Simulation summary

bare W(110), reaction [CH3O3S]* + HfCl4 → Cl* + [CH3O3S]HfCl3* at a full inhibitor layer of methanesulfonic acid (bound by MeSO3H → CH3SO3* + ½ H2; 6.1 per nm²), 1.48 nm² cell, gas at 10 Pa by transition-state theory on r²SCAN+rVV10 (remark: not checked against measurements; with estimated vibrations) -> base-10 logarithm of the Arrhenius A factor for reaction from the adsorbed precursor state in s⁻¹ at 250 °C 13.1, log10 of the first-order rate constant for reaction of the adsorbed species, in s⁻¹, at 250 °C -12.9
amorphous SiO2 with 4.1 OH per nm², reaction O-[C5H13O2Si]* + HfI4 → O-HfI3* + [C5H13O2Si]I at a full inhibitor layer of trimethoxy(propyl)silane (bound by Si(nPr)(OMe)3 + H* → SiC5H13O2* + CH4O; 2.8 per nm²), 1.45 nm² cell, gas at 10 Pa by transition-state theory on r²SCAN+rVV10 (remark: not checked against measurements; a higher saddle may lie on the way; an unconfirmed saddle; one patch of a glass that a learned potential made; the slab has a lower form; with estimated vibrations) -> base-10 logarithm of the Arrhenius A factor for reaction from the adsorbed precursor state in s⁻¹ at 250 °C 13.0, log10 of the first-order rate constant for reaction of the adsorbed species, in s⁻¹, at 250 °C -14.4
amorphous Si3N4 with 4.3 NH2 and 4.3 NH per nm², reaction N-[C3H7Cl2Si]* + Hf(NMe2)4 → N-Hf(NMe2)3* + [C3H7Cl2Si]NMe2 (Hf(NMe2)4 = tetrakis(dimethylamido)hafnium) at a full inhibitor layer of trichloro(propyl)silane (bound by Si(nPr)Cl3 + H* → SiC3H7Cl2* + HCl; 2.6 per nm²), less one molecule per cell,, 1.16 nm² cell, gas at 10 Pa by transition-state theory on r²SCAN+rVV10 (remark: not checked against measurements; a higher saddle may lie on the way; from a constrained structure, not a true saddle; its edge-sharing tetrahedra may be unusually reactive; one patch of a glass that a learned potential made; the slab has a lower form; with estimated vibrations) -> base-10 logarithm of the Arrhenius A factor for reaction from the adsorbed precursor state in s⁻¹ at 250 °C 8.5, log10 of the first-order rate constant for reaction of the adsorbed species, in s⁻¹, at 250 °C -17.9
bare Ru(0001), reaction [C4H9S]* + Hf(NEtMe)4 → NEtMe* + [C4H9S]Hf(NEtMe)3 (Hf(NEtMe)4 = tetrakis(ethylmethylamido)hafnium) at a full inhibitor layer of butanethiol (bound by BuSH → C4H9S* + ½ H2; 5.7 per nm²), 1.57 nm² cell, gas at 10 Pa by transition-state theory on r²SCAN+rVV10 (remark: not checked against measurements; a surface atom is drawn up, over an unknown barrier; an inhibitor lifts off the surface, over an unknown barrier; from a constrained structure, not a true saddle; with estimated vibrations) -> base-10 logarithm of the Arrhenius A factor for reaction from the adsorbed precursor state in s⁻¹ at 250 °C 9.7, log10 of the first-order rate constant for reaction of the adsorbed species, in s⁻¹, at 250 °C -63.3